Calculated properties

At the LDA level, Ag₂Mg₂Sr₃As₄ (P-3m1) (remark: doubtful: it includes the strain energy of another functional's geometry) shows an E_form of -0.89 eV per atom.